When a threefold-coordinated Ge defect (bonded to three Ge) to which F is added, near the interface of GeO2 on (001)-oriented Ge (0.8 Å on the germanium side of interface no. 1) is calculated with DFT-HSE06 (remark: one site in one model; the site was built around H, so may be tight; a lower structure may be missing; not checked against measurements), the defect binding energy (positive if binding is favorable) relative to F_i placed 7.5 Å inside the Ge, with the Fermi energy at the VBM of Ge is 1.85 eV, the E_bind w.r.t. interstitial F lying 7.5 Å into the Ge (mid-gap Fermi energy in Ge, positive for exothermic binding) is 1.45 eV and the F binding energy referenced to an interstitial site 7.5 Å inside the Ge (Fermi energy at the CBM of Ge, positive if favorable) is 0.79 eV.